## InP, (V_{In}–H_{i}) defect complex, net charge -1, electron spin 1/2, roughly Cs local symmetry
PBEsol on HSE06 geometries results
net unpaired spin on all hydrogen atoms combined: 0.01 electrons
net unpaired spin on all indium atoms combined: 0.06 electrons
net unpaired spin on all phosphorus atoms combined: 0.93 electrons

## HfSiO4 (I41/amd, no. 141), (La_{Hf}–H_{i}) defect complex, q = +2, S = 1, approximate C1 symmetry
r2SCAN on HSE06 geometries results
remark: the defect's images may have set the spin's place
net unpaired spin on all hydrogen atoms combined: 0.00 electrons
net unpaired spin on all hafnium atoms combined: -0.04 electrons
net unpaired spin on all lanthanum atoms combined: 0.01 electrons
net unpaired spin on all oxygen atoms combined: 2.05 electrons
net unpaired spin on all silicon atoms combined: -0.03 electrons

## MgO, (N_{O}–H_{i}) defect complex, net charge +1, electron spin 1/2, roughly Cs local symmetry
PBEsol on HSE06 geometries results
net unpaired spin on all hydrogen atoms combined: 0.03 electrons
net unpaired spin on all magnesium atoms combined: 0.01 electrons
net unpaired spin on all nitrogen atoms combined: 0.49 electrons
net unpaired spin on all oxygen atoms combined: 0.47 electrons

## cubic Y2O3 (Ia-3, no. 206), (V_{Y}–H_{i}) defect complex, -1 charge state, spin-1/2, at the Y site with 6 O neighbors at an average distance of 2.28 Å, near-C1 symmetry
HSE06 results
remark: this charge is never the stable one
net unpaired spin on all hydrogen atoms combined: 0.00 electrons
net unpaired spin on all oxygen atoms combined: 1.03 electrons
net unpaired spin on all yttrium atoms combined: -0.03 electrons

## HfO2 (Pca21, no. 29), (Ta_{Hf}–H_{i}) defect complex, defect charge -3, electron spin 1/2, point symmetry ~C1
r2SCAN on HSE06 geometries results
remark: the electron may be partly the host's own
net unpaired spin on all hydrogen atoms combined: 0.07 electrons
net unpaired spin on all hafnium atoms combined: 0.08 electrons
net unpaired spin on all oxygen atoms combined: 0.23 electrons
net unpaired spin on all tantalum atoms combined: 0.63 electrons

## HfZrO4 (Pc), La on Zr's site next to interstitial H, polar orthorhombic phase, Hf and Zr in alternate (001) planes, charge +1, spin 1/2, about C1 symmetry
HSE06 results
remark: a lower, rearranged state exists
net unpaired spin on all hydrogen atoms combined: 0.00 electrons
net unpaired spin on all hafnium atoms combined: -0.01 electrons
net unpaired spin on all lanthanum atoms combined: 0.03 electrons
net unpaired spin on all oxygen atoms combined: 0.99 electrons
net unpaired spin on all zirconium atoms combined: -0.02 electrons